Simulation summary

Formula & Symmetry & System & Functional & Volume [Å³/atom] \\
\hline
Cu0.1Ag0.9GaTe2 & I-42d & random-alloy phase & r2SCAN+rVV10 & 29.8 \\